Computed values

HSEsol predicts that ordered Cd0.5Zn0.5Pd (space group #225) has a computed VBM–CBM gap of 0.00 eV.

DFT-HSE06 predicts that La2Fe17 (space group #166) (+2% biaxial strain in the (0001) plane, other dimensions held) has a computed VBM–CBM gap of 0.00 eV.

DFT-PBEsol gives BaAl4O7 (space group #15) (+1.2% uniaxial strain along [001]) a computed VBM–CBM gap of 3.73 eV.

N12-SX predicts that Mg5Pd4Pt (space group #123) (+2.25% shear strain between [100] and [001]) has a computed VBM–CBM gap of 0.00 eV.

DFT-HSE06 predicts that InGa3Al3As7 (space group #160) (-2.25% biaxial strain in the (0001) plane, other dimensions held) has a computed VBM–CBM gap of 1.38 eV.

DFT-HSE06 gives PdGeS2Te (space group #12) a computed VBM–CBM gap of 1.67 eV.

DFT-r2SCAN predicts that ordered Cd0.75Hg0.25Se (space group #160) has a computed VBM–CBM gap of 0.42 eV.

DFT-HSE06 gives Ag4CuCl5 (space group R3m) a computed VBM–CBM gap of 2.05 eV.